{"compound": "Cs₂Pb₂S₃", "space_group": "C2", "method": "r2SCAN", "net magnetization [μB per atom]": 0.0}
{"compound": "AuAtO₂", "space_group": "C2/m", "method": "r2SCAN+D4", "mean atomic volume [Å3/atom]": 18}
{"compound": "ordered Cs₀.₅Na₀.₅LaO₂", "space_group": "Pmc2₁", "method": "r2SCAN+rVV10", "G [GPa]": 23.9, "Young's modulus (Y) [GPa]": 60.1}
{"compound": "Sb₃S₂Cl₅", "space_group": "I4̄3m", "method": "HSE06", "calculated band-gap energy [eV]": 2.6}